First-principles data

formula; space group; method; result
orthorhombic Sc₆MgCu₅; Cmmm, orthorhombic; r2SCAN meta-GGA; resistivity–mean free path product along the worst axis 13.5 ×10⁻¹⁶ Ω m²
tetragonal La₈SiBi₅; I4̄, tetragonal; r2SCAN+rVV10; "resistivity–mean free path product along the worst axis 61.3 ×10⁻¹⁶ Ω m²; transport spin polarisation 24 %"